| formula | symmetry | case | theory | E_vac − E_VBM [eV] |
|---|---|---|---|---|
| As3Ga5NP(100) | Imm2, no. 44 | 7.6 Å thick layer | r2SCAN meta-GGA | 5.01 |